Simulation summary

When a Nb_V center in V2NAs [P63/mmc, No. 194] (1 out of 16) is calculated with SG4, the DOS within ~0.4 eV of EF is 0.734 states/eV per atom.

When a neutral V_Ir center (next to 12 Ir) in Ir7Zn [Fm-3m, No. 225] (32-atom supercell) is calculated with r2SCAN, the DOS within ~0.4 eV of EF is 0.812 states/eV per atom.

When a neutral La-on-Cu antisite in MgLaCu2Ga2 [C2/m] (24-atom cell) is calculated with optPBE-vdW, the DOS within ~0.4 eV of EF is 0.503 states/eV per atom.

When Mg2HfPd9 [P4/mmm, No. 123] is calculated with r2SCAN+SOC, the DOS within ~0.4 eV of EF is 0.746 states/eV per atom.

We ran r2SCAN+D3(BJ)-ATM on S substituting for Te (site 1 of 4) in HfZrTa2Te8 [P-3m1] (1 in 24) and found that its DOS within ~0.4 eV of EF is 0.446 states/eV per atom.

We ran HSE06+D3(BJ) on Zr substituting for Hf (next to 3 Se and 3 Te) in Hf2SnSe4Te2 [P3m1] (1 in 8) and found that its DOS within ~0.4 eV of EF is 0.117 states/eV per atom.

When a neutral Ag_Pt center in PtPdAgGa [P4mm, No. 99] (32-atom supercell) is calculated with r2SCAN, the DOS within ~0.4 eV of EF is 0.261 states/eV per atom.

When a neutral O_i center in ZrTi4NbN6 [P3m1, No. 156] (48-atom supercell) is calculated with HSE06, the DOS within ~0.4 eV of EF is 0.292 states/eV per atom.

When a N_C center in Ta4GaAlC2 [P-6m2, No. 187] (1 out of 8) is calculated with r2SCAN, the DOS within ~0.4 eV of EF is 0.334 states/eV per atom.

When a neutral C_N center in Ti6CN2O3 [P-1, No. 2] (36-atom supercell) is calculated with LDA, the DOS within ~0.4 eV of EF is 0.411 states/eV per atom.

When an Ir_Ni center in Ti2Ni [Fd-3m, No. 227] (1 out of 8) is calculated with r2SCAN, the DOS within ~0.4 eV of EF is 1.183 states/eV per atom.

When a neutral Si_Ge center (site 1 of 4) in Sn7Ge4Si [P3m1, No. 156] (36-atom supercell) is calculated with PBEsol, the DOS within ~0.4 eV of EF is 0.140 states/eV per atom.